formula & symmetry & system & method & remark & highest zone-center phonon [cm-1] \\
\hline
trigonal SrCaAu$_{2}$Ga$_{2}$ & P$\bar{3}$m1 & +1.5% [1$\bar{1}$00] uniaxial strain & DFT (PBEsol) & without LO-TO splitting & 210 \\
Cu2GaAlO2Se2 & C2 & - & MACE-MPA-0 (machine-learned potential) & without LO-TO splitting & 696 \\
cubic WSe$_{3}$ & Pm$\bar{3}$m & +1.6% (001) biaxial strain & GFN1-xTB (tight binding) & without LO-TO splitting & 274 \\
Ge2Si & Imm2 & - & r2SCAN meta-GGA & without LO-TO splitting & 409 \\
W2Mo3 & R-3m & - & PET-OMat-S (machine-learned potential) & without LO-TO splitting & 236 \\
rhombohedral GdGa$_{3}$O$_{6}$ & R3 & -1.2% [0001] uniaxial strain & HSE06 hybrid DFT & without LO-TO splitting & 705 \\
tetragonal BaPbO$_{3}$ & - & - & DFT (PBEsol) & without LO-TO splitting & 598 \\
orthorhombic LiAgSe & Cmme & - & MACE-MPA-0 (machine-learned potential) & without LO-TO splitting & 335 \\
tetragonal W$_{3}$V & P4/mmm & - & r2SCAN meta-GGA & without LO-TO splitting & 297 \\
trigonal CaAl$_{2}$SiSn & P3m1 & - & HSE06 hybrid DFT & without LO-TO splitting & 341 \\
tetragonal Ti$_{4}$IrAg & P4/mmm & under an applied pressure of 4 GPa & r2SCAN meta-GGA & without LO-TO splitting & 357 \\
MgPb3S4 & P3m1 & - & HISS & without LO-TO splitting & 360 \\
rhombohedral RuCuAl$_{2}$ & R3m & - & PET-OMat-S (machine-learned potential) & without LO-TO splitting & 350 \\
CaInSiH & P3m1 & on the lattice of CaInGeH & DFT (PBEsol) & without LO-TO splitting & 1098 \\
KTlGeCl5Br & Imm2 & on the lattice of RbTlGeCl5Br & DFT (PBEsol) & without LO-TO splitting & 300 \\
monoclinic Na$_{2}$In$_{2}$TeSe$_{3}$ & C2 & in the Ag$_{2}$In$_{2}$TeSe$_{3}$ lattice & MACE-MPA-0 (machine-learned potential) & without LO-TO splitting & 236 \\